{"compound": "OH/H-terminated Ge(100)-(2×1), one OH and one H per dimer with the OH all on one side of the row, with 3.1 OH per nm² replaced by Cl", "system": "removal of one surface atom as GeCl2(g), periodic surface cell, 1.28 nm² in area", "method": "r2SCAN+rVV10", "remark": "not checked against measurements; an upper bound", "minimum removal energy over the sites sampled, any ligands coming from the surface [eV]": 4.43}
{"compound": "clean (110) surface of GaAs following HCl adsorption to a coverage of 4.4 molecules/nm²", "system": "removal of one surface atom as GaCl3(g), periodic surface cell, 1.35 nm² in area", "method": "HSE06//r2SCAN+rVV10", "remark": "not checked against measurements; an upper bound", "minimum removal energy over the sites sampled, any ligands coming from the surface [eV]": 3.02}
{"compound": "4H-SiC(0001) with a full H monolayer on the surface Si atoms, after 9.2 nm⁻² of the H have been replaced by I", "system": "removal of one surface atom as CI4(g), periodic surface cell, 0.98 nm² in area", "method": "r2SCAN+rVV10", "remark": "not checked against measurements; a rebuilt layer, which a real surface needn't reach; an upper bound; on the hexagonally stacked one of this polytype's two terraces", "minimum removal energy over the sites sampled, any ligands coming from the surface [eV]": 7.00}
{"compound": "Si(111):H with one H on every top-layer Si atom, after uptake of 5.2 HF per nm²", "system": "removal of one surface atom as SiF3(g), periodic surface cell, 1.15 nm² in area", "method": "r2SCAN+rVV10", "remark": "not checked against measurements; a rebuilt layer, which a real surface needn't reach; an upper bound", "minimum removal energy over the sites sampled, any ligands coming from the surface [eV]": 2.98}
{"compound": "Si0.5Ge0.5(100)-(2×1), with one H on each dimer atom, after adsorbing 19.6 O per nm²", "system": "removal of one surface atom as Si(g), 1.23 nm² cell", "method": "RPBE//r2SCAN+rVV10", "remark": "not checked against measurements; a rebuilt layer, which a real surface needn't reach; an upper bound; one random arrangement of the alloy", "minimum removal energy over the sites sampled, any ligands coming from the surface [eV]": 7.18}
{"compound": "α-quartz SiO2(10-10) with 7.6 vicinal silanols per nm², after adsorbing 6.1 HCl per nm²", "system": "removal of one surface atom as SiCl4(g), periodic surface cell, 1.31 nm² in area", "method": "rev-vdW-DF2//r2SCAN+rVV10", "remark": "not checked against measurements; an upper bound", "minimum removal energy over the sites sampled, any ligands coming from the surface [eV]": 4.62}